DFT results

When tetragonal Mo5 Ta4 Ti1 [P4/mmm, #123] is calculated with PET-OMat-S (machine-learned potential), the volume is 17 Å³/atom.
We ran r2SCAN on monoclinic Al1 Ga3 La4 [C2/m, #12] and found that its formation energy is -0.6 eV/atom.
We ran HSE06 on a $\mathrm{La_{Tl}}^{0}$ center (site 1 of 2) in monoclinic La1 Sc1 Se4 Tl2 [P2/m, #10] (relative to the pure elements, supercell of 32 atoms) (remark: doubtful: it includes the strain energy of another functional's geometry) and found that its formation energy is -0.9 eV.
When the (100) surface of tetragonal Bi1 Pt2 Y2 [P4/mbm, #127] (7.9 Å slab) is calculated with HSE06 (remark: doubtful), the density of states within about 0.2 eV of the Fermi level is 0.314 states/eV per atom.